First-principles data

At the HSE06 on r²SCAN geometries level, an O atom (bonded to 3 In; 2.83 Å from the defect) at an O vacancy (charge +2; the missing O was bonded to 3 In and 1 Ga; nearest metals In at 2.2 Å, In at 2.3 Å, Ga at 2.3 Å, In at 2.7 Å and In at 3.4 Å) in InGaZnO₄ quenched into the amorphous state at 270 K ps⁻¹ (remark: such values missed their lab check; a learned potential made the glass; the structure isn't a minimum in HSE06) shows a C_Q (e²qQ/h) of ¹⁷O of 4.04 MHz.